First-principles data

- trigonal BiCo2O6(2-1-12) surface in P-31m: r²SCAN work function Φ 6.59 eV
- monoclinic Cd11Pt(CN2)12 in C2/m: B3LYP calculated VBM–CBM gap 2.28 eV
- cubic Y3Ga in Pm-3m: r²SCAN maximum magnetic moment on an individual atom 0.38 Bohr magnetons, μ0M 0.18 T, modulus of the electron spin polarization P(EF) 43 %, min(E_non-FM) − EFM 13 meV per magnetic atom
- rhombohedral RbBiTe2 in R-3m: r²SCAN density 5.82 g cm⁻³, E_hull (compound itself excluded from the hull) -30 meV/atom, cohesive energy (E_coh) 2.62 eV/atom